4H-SiC (P6_3mc, no. 186), Cu on the C site (Cu_C), 4H phase, k site of the C sublattice, net charge +3, with off-center relaxation of Cu
functional: HSE06 (partly with r²SCAN force constants) + T-matrix
remark: not checked against measurements; the defect's scattering is probably a little low; a charged defect's resonance can depend on the cell's size; from a small supercell, whose images affect the defect strongly
f_res,min from the phonon scattering phase shifts, sharp or broad resonance: 2.8 THz